1. gadolinium-doped Hf0.5Zr0.5O2 in the polar Pca2_1 phase, Gd on 6.25% of cation sites with compensating V_O on 1.56% of O sites, εxx = εyy = +2% referred to the polar phase's (001) plane, this phase's own lowest-energy orientation, one SQS realization, Hf15Zr15Gd2O63: DFT (r2SCAN) (remark: not checked against measurements) shortest edge of the pseudocubic cell 5.017 Å, middle edge of the pseudocubic cell 5.172 Å, longest edge of the pseudocubic cell 5.390 Å
2. ZrO2:La,Cl (antipolar Pbca, La = 6.25% of cations, Cl = 3.12% of anions), no applied stress, one SQS realization with cell contents Zr30La2O62Cl2: DFT (LDA) (remark: not checked against measurements) shortest edge of the pseudocubic cell 5.047 Å, middle edge of the pseudocubic cell 5.094 Å, longest edge of the pseudocubic cell 5.272 Å
3. P21/c HfO2 with 3.12% of the cations replaced by Mg and 6.25% by Nb, no applied stress, one SQS realization with cell contents Hf29Nb2MgO64: r2SCAN+rVV10 (remark: not checked against measurements) shortest edge of the pseudocubic cell 5.077 Å, middle edge of the pseudocubic cell 5.171 Å, longest edge of the pseudocubic cell 5.253 Å
4. P21/c ZrO2 with 12.5% of the cations replaced by Sc, charge-balanced by O vacancies at 3.12% site concentration, εxx = εyy = +2% referred to the polar phase's (111) plane, this phase's own lowest-energy orientation, one SQS realization, Zr28Sc4O62: DFT (LDA) (remark: not checked against measurements) shortest edge of the pseudocubic cell 4.936 Å, middle edge of the pseudocubic cell 5.051 Å, longest edge of the pseudocubic cell 5.292 Å
5. monoclinic (P21/c) ZrO2 with Pr on 12.5% of the cation sites and compensating vacancies on 3.12% of the O sites, stress-free, one quasi-random Zr28Pr4O62 cell: hybrid DFT (HSE06) (remark: not checked against measurements) shortest edge of the pseudocubic cell 5.215 Å, middle edge of the pseudocubic cell 5.250 Å, longest edge of the pseudocubic cell 5.368 Å
6. beryllium-doped Hf0.5Zr0.5O2 in the polar Pca2_1 phase, Be on 3.12% of cation sites with compensating V_O on 1.56% of O sites, εxx = εyy = +2% referred to the polar phase's (111) plane, this phase's own lowest-energy orientation, one SQS realization, Zr16Hf15BeO63: DFT (r2SCAN) (remark: not checked against measurements) shortest edge of the pseudocubic cell 5.098 Å, middle edge of the pseudocubic cell 5.121 Å, longest edge of the pseudocubic cell 5.301 Å
7. La-doped, O-deficient tetragonal HfO2 (P42/nmc) with La on 6.25% of cation sites and compensating vacancies on 1.56% of O sites, εxx = εyy = 0% referred to the polar phase's (001) plane, this phase's own lowest-energy orientation, one SQS realization, Hf30La2O63: DFT (LDA) (remark: not checked against measurements; the tetragonal cell is distorted, and is tetragonal only on average) shortest edge of the pseudocubic cell 5.003 Å, middle edge of the pseudocubic cell 5.082 Å, longest edge of the pseudocubic cell 5.211 Å
8. HfO2 (orthorhombic, Pbcn, non-polar) with 3.12% of the O sites left vacant without charge compensation, clamping: polar-phase (001) plane at -2% biaxial strain, orientation: lowest in energy for this phase, cell: Hf32O62: DFT (LDA) (remark: not checked against measurements) shortest edge of the pseudocubic cell 4.874 Å, middle edge of the pseudocubic cell 5.079 Å, longest edge of the pseudocubic cell 5.619 Å
9. antipolar Pbca phase of ZrO2, film constrained in plane to the (011) net of the polar phase, biaxially strained by +3%, in its own energetically favored orientation: DFT (PBEsol) (remark: not checked against measurements) shortest edge of the pseudocubic cell 5.027 Å, middle edge of the pseudocubic cell 5.100 Å, longest edge of the pseudocubic cell 5.415 Å
10. antipolar orthorhombic (Pbca) ZrO2 with La on 6.25% of the cation sites and compensating vacancies on 1.56% of the O sites, clamped to the polar phase's (111) plane at 0% biaxial strain, in its own lowest orientation, one quasi-random Zr30La2O63 cell: DFT (LDA) (remark: not checked against measurements) shortest edge of the pseudocubic cell 5.018 Å, middle edge of the pseudocubic cell 5.070 Å, longest edge of the pseudocubic cell 5.235 Å
11. antiferroelectric orthorhombic (Pbca) Hf0.5Zr0.5O2 doped with nitrogen at 3.12% of the anion sites and compensated by vacancies at 1.56% of the oxygen sites, εxx = εyy = 0% referred to the polar phase's (111) plane, this phase's own lowest-energy orientation, one SQS realization, Hf16Zr16O61N2: r2SCAN+rVV10 (remark: not checked against measurements) shortest edge of the pseudocubic cell 5.036 Å, middle edge of the pseudocubic cell 5.080 Å, longest edge of the pseudocubic cell 5.240 Å
12. monoclinic (P21/c) Hf0.5Zr0.5O2 with S on 1.56% of the anion sites, no applied stress, one SQS realization with cell contents Hf16Zr16O63S: hybrid DFT (HSE06) (remark: not checked against measurements) shortest edge of the pseudocubic cell 5.143 Å, middle edge of the pseudocubic cell 5.226 Å, longest edge of the pseudocubic cell 5.281 Å
13. antipolar Pbca phase of HfO2, film constrained in plane to the (101) net of the polar phase, biaxially strained by +3%, in its own energetically favored orientation: r2SCAN+rVV10 (remark: not checked against measurements) shortest edge of the pseudocubic cell 5.087 Å, middle edge of the pseudocubic cell 5.135 Å, longest edge of the pseudocubic cell 5.169 Å
14. Ba-doped, O-deficient tetragonal Hf0.75Zr0.25O2 (P42/nmc) with Ba on 6.25% of cation sites and compensating vacancies on 3.12% of O sites, no applied stress, one SQS realization with cell contents Hf23Zr7Ba2O62: DFT (r2SCAN) (remark: not checked against measurements; the tetragonal cell is distorted, and is tetragonal only on average) shortest edge of the pseudocubic cell 5.118 Å, middle edge of the pseudocubic cell 5.137 Å, longest edge of the pseudocubic cell 5.218 Å
15. P21/c HfO2 with 12.5% of the cations replaced by Al and 6.25% by Mo, no applied stress, one SQS realization with cell contents Hf26Al4Mo2O64: DFT (LDA) (remark: not checked against measurements) shortest edge of the pseudocubic cell 5.004 Å, middle edge of the pseudocubic cell 5.058 Å, longest edge of the pseudocubic cell 5.222 Å
16. tetragonal (P42/nmc) Hf0.5Zr0.5O2 with Eu on 12.5% of the cation sites and compensating vacancies on 3.12% of the O sites, stress-free, one quasi-random Hf14Zr14Eu4O62 cell: DFT (r2SCAN) (remark: not checked against measurements; the tetragonal cell is distorted, and is tetragonal only on average; nearer to cubic than to tetragonal) shortest edge of the pseudocubic cell 5.141 Å, middle edge of the pseudocubic cell 5.156 Å, longest edge of the pseudocubic cell 5.159 Å
17. gadolinium-doped HfO2 in the polar Pca2_1 phase, Gd on 6.25% of cation sites with compensating V_O on 1.56% of O sites, εxx = εyy = -3% referred to the polar phase's (001) plane, this phase's own lowest-energy orientation, one SQS realization, Hf30Gd2O63: DFT (PBEsol) (remark: not checked against measurements) shortest edge of the pseudocubic cell 4.885 Å, middle edge of the pseudocubic cell 5.090 Å, longest edge of the pseudocubic cell 5.307 Å
18. monoclinic (P21/c) HfO2 with La on 3.12% of the cation sites and V on 3.12% of the cation sites, stress-free, one quasi-random Hf30LaVO64 cell: DFT (r2SCAN) (remark: not checked against measurements) shortest edge of the pseudocubic cell 5.131 Å, middle edge of the pseudocubic cell 5.177 Å, longest edge of the pseudocubic cell 5.331 Å
19. antipolar orthorhombic (Pbca) HfO2 with Al on 12.5% of the cation sites and compensating vacancies on 3.12% of the O sites, clamped to the polar phase's (111) plane at +2% biaxial strain, in its own lowest orientation, one quasi-random Hf28Al4O62 cell: r2SCAN+rVV10 (remark: not checked against measurements) shortest edge of the pseudocubic cell 4.994 Å, middle edge of the pseudocubic cell 5.083 Å, longest edge of the pseudocubic cell 5.221 Å
20. antipolar orthorhombic (Pbca) ZrO2 with Sc on 3.12% of the cation sites and H on 1.56% of the anion sites, stress-free, one quasi-random Zr31ScO63H cell: DFT (r2SCAN) (remark: not checked against measurements) shortest edge of the pseudocubic cell 5.043 Å, middle edge of the pseudocubic cell 5.099 Å, longest edge of the pseudocubic cell 5.264 Å
21. monoclinic (P21/c) Hf0.75Zr0.25O2 with Ca on 6.25% of the cation sites and compensating vacancies on 3.12% of the O sites, stress-free, one quasi-random Hf23Zr7Ca2O62 cell: DFT (LDA) (remark: not checked against measurements) shortest edge of the pseudocubic cell 5.077 Å, middle edge of the pseudocubic cell 5.160 Å, longest edge of the pseudocubic cell 5.242 Å
22. antiferroelectric orthorhombic (Pbca) ZrO2 doped with nitrogen at 3.12% of the anion sites and compensated by vacancies at 1.56% of the oxygen sites, clamping: polar-phase (111) plane at -2% biaxial strain, orientation: lowest in energy for this phase, cell: Zr32O61N2: DFT (LDA) (remark: not checked against measurements) shortest edge of the pseudocubic cell 4.969 Å, middle edge of the pseudocubic cell 5.016 Å, longest edge of the pseudocubic cell 5.167 Å
23. P21/c HfO2 with 6.25% of the cations replaced by Lu, charge-balanced by O vacancies at 1.56% site concentration, εxx = εyy = +2% referred to the polar phase's (001) plane, this phase's own lowest-energy orientation, one SQS realization, Hf30Lu2O63: r2SCAN+rVV10 (remark: not checked against measurements) shortest edge of the pseudocubic cell 5.128 Å, middle edge of the pseudocubic cell 5.130 Å, longest edge of the pseudocubic cell 5.343 Å
24. monoclinic Hf0.5Zr0.5O2 of space group P21/c doped with Al (3.12% of cation sites) and Gd (3.12% of cation sites), compensated by vacancies on 1.56% of O sites, no applied stress, one SQS realization with cell contents Hf15Zr15AlGdO63: DFT (LDA) (remark: not checked against measurements) shortest edge of the pseudocubic cell 5.079 Å, middle edge of the pseudocubic cell 5.155 Å, longest edge of the pseudocubic cell 5.219 Å